DFT results

Task: estimate the DFT (r2SCAN) result for AlZr3Ge2Te3 [Pmmn].
Answer: density 6.97 g cm⁻³, formation energy with respect to competing phases 34 meV per atom, cohesion energy 4.76 eV atom⁻¹ and total density of states (TDOS) at EF 0.29 per eV per atom

Task: estimate the DFT (r2SCAN) result for Lu3Nb6C8 [No. 162].
Answer: density 8.98 g cm⁻³, formation energy with respect to competing phases 63 meV per atom, cohesion energy 7.24 eV atom⁻¹ and total density of states (TDOS) at EF 0.40 per eV per atom